compound & system & functional & remark & energy barrier to migrate 10 Å from the most stable site [eV] \\
\hline
an extra Ir atom in amorphous Ga2O3 & charge +2, mean over cells & PBEsol on r2SCAN geometries & not checked against measurements; a learned potential made the glass; charge or spin leaves the guest in some cells; a lower path may be missing; the glass settles at the lowest site, which raises the barrier & 4.11 \\
Ni_i in amorphous MgAl2O4 & net charge 0, mean of the cells & HSE06 on r2SCAN geometries & not checked against measurements; a learned potential made the glass; an electronic state is unsure & 2.22 \\
La_i in amorphous MgSiO3 & net charge +3, mean of the cells & r²SCAN & not checked against measurements; a learned potential made the glass; a lower path may be missing & 3.84 \\
single Rh impurity atom in amorphous BN with sp² bonding & net charge 0, mean of the cells & HSE06 on r2SCAN geometries & not checked against measurements; the glass is a bond-switching model; the guest binds to a flaw of the glass in some cells; may be too low, as a lower state was found & 1.82 \\
interstitial Sc solute atom in organically modified silicate glass (SiCOH) with two methyl groups to every three Si & net charge +1, mean of the cells & r2SCAN+rVV10 on r2SCAN geometries & not checked against measurements; the glass is a bond-switching model; charge or spin leaves the guest in some cells; an electronic state is unsure; a saddle is unconfirmed; a lower path may be missing & 4.14 \\
Zn_i in amorphous Ta3N5 & net charge +2, mean of the cells & DD-PBE0 on r2SCAN geometries & not checked against measurements; a learned potential made the glass; a lower path may be missing & 2.84 \\
Ni_i in amorphous ZrO2 & net charge +2, mean of the cells & r²SCAN & not checked against measurements; a learned potential made the glass; a lower path may be missing; an electronic state is unsure & 3.07 \\
Zn_i in amorphous SrTiO3 & net charge +2, mean of the cells & r²SCAN & not checked against measurements; a learned potential made the glass & 1.81 \\